Q: What does optB88-vdW//r²SCAN+rVV10 give for the reaction Ru(cymene)(chd) → Ru(cymene)* + chd* (Ru(cymene)(chd) = (1,3-cyclohexadiene)(p-cymene)ruthenium) at a full inhibitor layer of aniline (bound by aniline → C6H6N* + ½ H2; 1.9 per nm²) on bare Ru(0001) surface (lateral cell area: 1.57 nm²) (remark: not checked against measurements; a spectator ligand has slipped on or left its metal; from a constrained structure, not a true saddle; its electronic state is in doubt)?
A: The transition-state energy (relative to the separated reactants) is 1.25 eV, the activation barrier (from the adsorbed state) is 2.56 eV and the shift of the transition-state energy by the inhibitor (inhibited less uninhibited surface, each at its best site) is 3.31 eV.

Task: estimate the r²SCAN+rVV10 result for the reaction WF6 → WF5* + F* at a full inhibitor layer of acetic acid (bound by AcOH + OH* → C2H3O2* + H2O; 3.4 per nm²) on amorphous SiO2 with 4.1 OH/nm² (lateral cell area: 1.45 nm²) (remark: not checked against measurements; one patch of a glass that a learned potential made; the slab has a lower form).
Answer: transition-state energy (relative to the separated reactants) 0.61 eV, activation barrier (from the adsorbed state) 1.06 eV and shift of the transition-state energy by the inhibitor (inhibited less uninhibited surface, each at its best site) 0.33 eV

Q: What does r²SCAN+rVV10 give for the reaction Si-CH3 + H2 → Si-H + CH4 of one molecule with one Si-CH3 bond in amorphous Si36N22C28H54 (SiCN:H, [H] = 39 at.%) (attack at Si in 4-fold C coordination, breaking a typical 1.88 Å bond to C, which has 3 H and 1 Si nearest neighbors and bond angles of 107°, 113° and 115° with that bond) (remark: barely checked against measurements; the glass is a bond-switching model; other bonds change too; probably about 0.2 eV too low, to judge by coupled cluster on molecules)?
A: The transition-state energy (relative to the free gas and the empty glass) is 2.93 eV and the activation barrier (from the molecule's lowest state beside the bond) is 3.04 eV.

Q: What does HSE06-D3(BJ)//r²SCAN+rVV10 give for the reaction O-H* + Mo(PhEt)2 → O-Mo(PhEt)(PhEt·H)* (Mo(PhEt)2 = bis(ethylbenzene)molybdenum) at a full inhibitor layer of (dimethylamino)trimethylsilane (bound by SiMe3(NMe2) + H* → SiC3H9* + C2H7N; 2.7 per nm²) on amorphous Al2O3 with 7.2 OH per nm² (1.11 nm² cell) (remark: not checked against measurements; a spectator ligand has slipped on or left its metal; one patch of a glass that a learned potential made; the slab has a lower form)?
A: The transition-state energy (relative to the separated reactants) is 3.61 eV, the shift of the transition-state energy by the inhibitor (inhibited less uninhibited surface, each at its best site) is 3.25 eV and the reaction energy (from the separated reactants to the adsorbed products) is 2.53 eV.

Q: What does rev-vdW-DF2//r²SCAN+rVV10 give for the reaction O-H* + TiCl4 → O-TiCl3* + HCl on amorphous TiO2 with 4.1 OH/nm² (lateral cell area: 1.46 nm²) (remark: r2SCAN+rVV10 missed its lab check on barriers; a higher saddle may lie on the way; one patch of a glass that a learned potential made)?
A: The transition-state energy (relative to the separated reactants) is -0.80 eV.

Q: What does r²SCAN on r²SCAN+rVV10 geometries give for the reaction Si-H + H2O → Si-OH + H2 of one molecule with one Si-H bond in hydrogenated amorphous silicon nitride (SiN:H) with 20% H (modelled as Si44N62H26) (at one 1.47 Å bond picked as typical, with the attacked Si bonded to 1 H and 3 N, and the leaving H to 1 Si) (remark: barely checked against measurements; the glass is a bond-switching model; probably about 0.2 eV too low, to judge by coupled cluster on molecules)?
A: The transition-state energy (relative to the free gas and the empty glass) is 1.68 eV and the activation barrier (from the molecule's lowest state beside the bond) is 2.26 eV.

Task: estimate the optB88-vdW//r²SCAN+rVV10 result for the reaction MoCp2H2 → MoH(C5H5)2* + H* (MoCp2H2 = bis(cyclopentadienyl)dihydridomolybdenum) at a full inhibitor layer of butanethiol (bound by BuSH → C4H9* + S* + ½ H2; 2.7 per nm²) on bare W(110) surface (lateral cell area: 1.48 nm²) (remark: not checked against measurements; a spectator ligand has slipped on or left its metal; an unconfirmed saddle; the inhibitors move aside, over an unknown barrier; the top may be a constrained point on the way into the layer).
Answer: transition-state energy (relative to the separated reactants) -0.20 eV, activation barrier (from the adsorbed state) 0.67 eV and shift of the transition-state energy by the inhibitor (inhibited less uninhibited surface, each at its best site) 4.06 eV

Task: estimate the HSE06-D3(BJ)//r²SCAN+rVV10 result for the reaction O-H* + HfCpCl3 → O-HfCl3* + CpH (HfCpCl3 = trichloro(cyclopentadienyl)hafnium) on hydroxylated m-ZrO2(-111) surface (4.5 bridging OH/nm²) (lateral cell area: 1.33 nm²) (remark: r2SCAN+rVV10 missed its lab check on barriers; a higher saddle may lie on the way).
Answer: transition-state energy (relative to the separated reactants) -2.18 eV

Q: What does rev-vdW-DF2//r²SCAN+rVV10 give for the reaction N-H* + MoO2Cl2 → N-MoO2Cl* + HCl at a full inhibitor layer of acetylacetone (enol) (bound by Hacac + NH2* → C5H7O2* + NH3; 3.4 per nm²), less one molecule per cell, on a-Si3N4 with 4.3 NH2/nm² and 4.3 NH/nm² (lateral cell area: 1.16 nm²) (remark: not checked against measurements; its edge-sharing tetrahedra may be unusually reactive; one patch of a glass that a learned potential made; the slab has a lower form)?
A: The transition-state energy (relative to the separated reactants) is 0.36 eV, the activation barrier (from the adsorbed state) is 1.19 eV, the reaction energy (from the separated reactants to the adsorbed products) is 0.20 eV and the reaction energy (from the separated reactants to the separated products) is 0.54 eV.

Q: What does optB88-vdW//r²SCAN+rVV10 give for the reaction MoCl5 → MoCl4* + Cl* at a full inhibitor layer of isopropanol (bound by iPrOH → C3H7O* + ½ H2; 3.9 per nm²), less one molecule per cell, on bare Mo(110) surface (lateral cell area: 1.54 nm²) (remark: not checked against measurements; an unconfirmed saddle; the inhibitors move aside, over an unknown barrier)?
A: The transition-state energy (relative to the separated reactants) is -5.74 eV.

Q: What does rev-vdW-DF2//r²SCAN+rVV10 give for the reaction Mo(PhEt)2 → Mo(PhEt)* + PhEt* (Mo(PhEt)2 = bis(ethylbenzene)molybdenum) at a full inhibitor layer of ethanol (bound by EtOH → C2H5O* + ½ H2; 6.7 per nm²), less one molecule per cell, on pristine TiN(100) (lateral cell area: 1.78 nm²) (remark: not checked against measurements; from a constrained structure, not a true saddle)?
A: The transition-state energy (relative to the separated reactants) is 2.89 eV, the activation barrier (from the adsorbed state) is 3.63 eV and the shift of the transition-state energy by the inhibitor (inhibited less uninhibited surface, each at its best site) is 2.69 eV.

Q: What does r²SCAN+rVV10 give for the reaction Hf(NMe2)4 → HfC8H24N4(H)* (in which the surface's O-H bond parts, with what it took from the surface in brackets; Hf(NMe2)4 = tetrakis(dimethylamido)hafnium) at a full inhibitor layer of ethanethiol (bound by EtSH + OH* → C2H5S* + H2O; 3.3 per nm²) on amorphous HfO2 with 6.7 OH/nm² (lateral cell area: 1.19 nm²) (remark: not checked against measurements; an unconfirmed saddle; one patch of a glass that a learned potential made)?
A: The transition-state energy (relative to the separated reactants) is -0.70 eV, the activation barrier (from the adsorbed state) is 0.17 eV and the shift of the transition-state energy by the inhibitor (inhibited less uninhibited surface, each at its best site) is 1.75 eV.